dangling bond on oxygen bridging two hafnium atoms, with hydrogen introduced, near the interface of an amorphous HfO2 film on a single layer of WS2, 1.2 Å into the amorphous HfO2 from interface 2 by HSE06+D3(BJ) (remark: one site in one model; the defect moves or rebonds away from this site; a lower structure may be missing; not checked against measurements) -> binding energy (positive if bound) relative to interstitial H 5.6 Å into the amorphous HfO2 (Fermi level at the VBM of monolayer WS2) 0.13 eV